Calculated properties

Within GGA-PBE, the Ru-Co-Pt-Al compound Ru2Co2PtAl5 (P4mm, tetragonal) (-1.2% uniaxial strain along [001]) is found to have a total magnetic moment per atom of 0.03 μ_B/atom.
iron zinc oxide (FeZnO2) (P-6m2, hexagonal) (on the lattice of MnZnO2) was studied in vdW-DF-cx, where its total magnetic moment per atom equals 1.02 μ_B/atom.
K2Cr6O13 (C2/m) was studied in PBE+U, where its total magnetic moment per atom equals 0.57 μ_B/atom.
TiVO4 (P21/c) was studied in vdW-DF-C09, where its total magnetic moment per atom equals 0.16 μ_B/atom.